{"formula": "ordered In₀.₂Ga₀.₈P₀.₂As₀.₈", "sg": "R3m, no. 160", "xc": "PBEsol", "volume [Å³/atom]": 23.2}
{"formula": "MoWFe2As4", "sg": "Pm", "xc": "PBEsol", "density of states within about 0.2 eV of the Fermi level [states/eV per atom]": 0.568, "spin polarisation near the Fermi level [%]": -53.44, "largest spin moment on one atom [μB]": 1.864}
{"formula": "YSc₂Pd₃", "sg": "P4/mmm, no. 123", "xc": "r2SCAN", "density of states within about 0.2 eV of the Fermi level [states/eV per atom]": 0.608}
{"formula": "HfZr₂Ni₄Ge₄", "sg": "Immm, no. 71", "case": "-1% [100] uniaxial strain", "xc": "r2SCAN", "density of states within about 0.4 eV of the Fermi level [states/eV per atom]": 0.406, "energy relative to the unstrained cell [meV/atom]": 1.065, "uniaxial stress, positive in tension [GPa]": -2.313}
{"formula": "ordered Ge₆.₅Si₀.₅C", "sg": "Cm, no. 8", "case": "-2% [001] uniaxial strain", "xc": "PET-MAD-S 1.6+D3(BJ) (machine-learned potential)", "volume [Å³/atom]": 19.1}
{"formula": "NbW₂S₆", "sg": "Cm, no. 8", "xc": "optB88-vdW", "density of states within about 0.2 eV of the Fermi level [states/eV per atom]": 0.333}
{"formula": "Zr₂MnIr₂NiAl₂", "sg": "Fmm2, no. 42", "xc": "r2SCAN", "density of states within about 0.4 eV of the Fermi level [states/eV per atom]": 0.452}
{"formula": "EuMg₂Ge₂", "sg": "I4/mmm, no. 139", "xc": "HSEsol", "density of states within about 0.2 eV of the Fermi level [states/eV per atom]": 0.285, "spin polarisation near the Fermi level [%]": 30.38, "largest spin moment on one atom [μB]": 6.727}
{"formula": "Cs2Cu2CrTe4", "sg": "C2/m", "xc": "PET-OMat-S (machine-learned potential)", "remark": "without LO-TO splitting", "highest zone-center phonon [cm-1]": 203}
{"formula": "NiMnSb2O8", "sg": "Cmmm", "xc": "PET-OMat-S (machine-learned potential)", "lowest optical phonon at the zone centre (negative if imaginary) [cm⁻¹]": 112.6}
{"formula": "beta-GeS2", "sg": "P21/c", "xc": "r²SCAN+rVV10", "remark": "without LO-TO splitting", "highest zone-center phonon [cm-1]": 455}
{"formula": "Hf₂MoIn", "sg": "P4/mmm, no. 123", "xc": "PBEsol", "elastic constant C13 [GPa]": 106.0, "elastic constant C33 [GPa]": 157.3, "elastic constant C44 [GPa]": 69.64, "Poisson's ratio (Hill average)": 0.309, "longitudinal speed of sound in a polycrystal [km/s]": 4.201, "transverse speed of sound in a polycrystal [km/s]": 2.208}